Crystal, Space group, System, Functional, Electron affinity χ [eV]
NaLiCl2, R-3m, "(11-20) surface, 11.3 Å film", PBEsol, 1.69
AlGaInSb3(100) surface, Imm2, slab thickness = 8.9 Å, AM05, 3.71